Calculated properties

With RPBE + harmonic transition-state theory on rescaled rev-vdW-DF2 geometries and vibrations, we obtain for near-surface S out-diffusion in Ru(10-11) (1.5 S/nm², subsurface (2.15–4.3 Å) → surface, most stable sites) (remark: not checked against measurements; a host atom moved far off its site; the saddle leads to a state with a displaced host atom) a log10 of the rate constant in s⁻¹ (200 °C) of 9.9, a log10 of the rate constant in s⁻¹ (300 °C) of 10.4 and a log10 of the rate constant in s⁻¹ (400 °C) of 10.8.
With RPBE at r2SCAN's lattice, we obtain for W substituting for Hf next to N substituting for O in ordered Hf0.5Zr0.5O2 (Pc) (polar orthorhombic phase, Hf and Zr in alternate (001) planes, charge 0, at a 3-fold site of O, C1 symmetry, local vibrational mode: the only one, mainly a stretch of W-N) (remark: its lab check passed, but had no case like this) a harmonic wavenumber of 944 cm-1.